Computed values

monoclinic hafnium oxide, complex of a N atom occupying an O lattice site and a Nb atom occupying a Hf lattice site (N_{O}–Nb_{Hf}), charge +1, spin 1/2, on the O site with 3 Hf at a mean 2.08 Å, about C1 symmetry, nucleus: Nb with 6 O at 1.92 to 2.20 Å and 1 N at 2.01 Å, part of the defect, 2.01 Å from the atom with the most spin by hybrid DFT (HSE06) (remark: this charge is never the stable one) => spin-up minus spin-down electron count in the atom's Voronoi cell -0.022 electrons, net s-electron spin within the atom's projector augmented-wave sphere -0.002 electrons, site-projected net spin of p character (PAW sphere) -0.001 electrons, d-orbital spin population in the atom's PAW sphere -0.027 electrons